Simulation summary

At the PBEsol on r²SCAN+rVV10 geometries level, an IrO2(100)(O-terminated)/Hf0.5Zr0.5O2(001)/IrO2(100)(O-terminated) supercell in short circuit, with Hf0.5Zr0.5O2 in the monoclinic P21/c phase (8 cation planes thick, ordered alloy, clamped to the polar phase's lattice, twofold axis a along the polar phase's long axis, rutile IrO2 strained to fit the film, abrupt single-domain model) (remark: not checked against measurements; the reference film became distorted at an interface) shows a total energy referenced to the corresponding polar-phase capacitor of 0 meV per formula unit and an energy relative to the polar capacitor attributable to the two interfaces plus the field of 0.48 J m-2. According to PBEsol with a finer k-mesh on r²SCAN+rVV10 geometries, the Rh(110)/Hf0.5Zr0.5O2(100)/Rh(110) heterostructure in short circuit with Hf0.5Zr0.5O2 in the P42/nmc phase (8 cation planes thick, ordered alloy, clamped to the polar phase's lattice, pseudocubic indices, fourfold axis in the plane along the polar phase's long axis, fcc Rh strained to fit the film, abrupt single-domain model) (remark: not checked against measurements; the film didn't stay uniform, so its phase and any polarization are only the starting ones) has a total energy referenced to the corresponding polar-phase capacitor of 60 meV per formula unit.